formula  space group  case  theory  D(E) averaged from about 0.4 eV below to about 0.4 eV above EF [states/eV per atom]
MgRh2Si  Fm-3m  neutral Si-on-Mg antisite, 32-atom cell  SCAN  0.487